CaO<sub>8</sub>Te<sub>3</sub> (space group C2/c) | r2SCAN | electronic contribution to the dielectric constant from r2SCAN: 4.59
Al8SbAs7 (space group F-43m) | r2SCAN | electronic contribution to the dielectric constant from r2SCAN: 8.53
Ag<sub>3</sub>BO<sub>3</sub> (space group R-3c) | r2SCAN | electronic contribution to the dielectric constant from r2SCAN: 5.00
Cu<sub>2</sub>S<sub>4</sub>SiZn (space group Pmn2<sub>1</sub>) | r2SCAN | electronic contribution to the dielectric constant from r2SCAN: 6.72
Gd2S3-type O<sub>3</sub>Y<sub>2</sub> (space group Pnma) | r2SCAN | electronic contribution to the dielectric constant from r2SCAN: 4.39 [experiment: O3Y2 (Ia-3): electronic permittivity = 3.64]
As<sub>4</sub>Sr<sub>3</sub> (space group Fdd2) | r2SCAN | electronic contribution to the dielectric constant from r2SCAN: 9.72
AsSe2 (space group C2) | r2SCAN | electronic contribution to the dielectric constant from r2SCAN: 7.93
Ag<sub>2</sub>O<sub>4</sub>SiZn (space group Pc) | r2SCAN | electronic contribution to the dielectric constant from r2SCAN: 4.04
CaCu<sub>2</sub>O<sub>4</sub> (space group I4<sub>1</sub>/a) | r2SCAN | electronic contribution to the dielectric constant from r2SCAN: 8.08
Cu<sub>2</sub>HgSeSiTe<sub>3</sub> (space group Cm) | r2SCAN | electronic contribution to the dielectric constant from r2SCAN: 13.45
wurtz-stannite CdLi<sub>2</sub>S<sub>4</sub>Sn | r2SCAN | electronic contribution to the dielectric constant from r2SCAN: 4.58
BaO<sub>7</sub>Te<sub>2</sub>Zn (space group Ama2) | r2SCAN | electronic contribution to the dielectric constant from r2SCAN: 3.98